{"formula": "C", "sg": "Fd-3m", "case": "interstitial P", "xc": "DFT-HSE06", "P–C nearest-neighbour bond length for charge +1 [Å]": 1.70, "P–C nearest-neighbour bond length for charge 0 [Å]": 1.67, "P–C nearest-neighbour bond length for charge -1 [Å]": 1.53}
{"formula": "β-silicon carbide", "case": "point defect P_i", "xc": "DD-RSH-CAM", "remark": "the guest may have taken a host atom's site", "P–C nearest-neighbour bond length for charge +3 [Å]": 1.78}